DFT results

Within r²SCAN, TiZn2Ga (#123) (remark: without LO-TO splitting) is found to have a highest Γ-point phonon frequency of 283 cm^-1.